Simulation summary

[r²SCAN] amorphous In-Ga-O with In:Ga = 3:1, O atom (bonded to 2 In and 1 Ga at 1.82 to 2.18 Å), defect-free, melt-quenched sample 3 (remark: such values missed their lab check; a learned potential made the glass): quadrupole coupling C_Q of ¹⁷O = 4.14 MHz, field-gradient asymmetry η = 0.54
[harmonic transition-state theory on RPBE//rev-vdW-DF2] the reaction Ti(N(CH3)2)2Cl* + AlH3Cl* → TiH(N(CH3)2)2Cl* + AlH2Cl* on Al-terminated γ-TiAl(110) (remark: a bond is so stretched that an adsorbate may be little more than its pieces): log10 of the forward rate constant in s⁻¹ (200 °C, per site at unit coverages) = 9.1, log10 of the forward rate constant in s⁻¹ (300 °C, per site at unit coverages) = 9.8, log10 of the forward rate constant in s⁻¹ (400 °C, per site at unit coverages) = 10.3, log10 of the backward rate constant in s⁻¹ (300 °C, per site at unit coverages) = 9.6
[DD-r2SCAN] α-quartz silica (P3221, No. 154), Na in an interstitial position, total magnetic moment 0 μB for q = +1 and 1 μB for q = 0 (remark: one charge is never the lowest (negative U)): mass-weighted displacement ΔQ between the charge states (+1/0) = 7.66 amu^½ Å, largest displacement of an atom between the charge states (+1/0) = 0.80 Å
[r²SCAN] sapphire (alumina), O-site C, q = +4, C displaced from the lattice site on relaxation, similar to a vacancy–interstitial complex: on-site force constant of C (softest direction) = 11.1 eV/Å², on-site force constant of C (intermediate direction) = 41.3 eV/Å², on-site force constant of C (stiffest direction) = 42.7 eV/Å²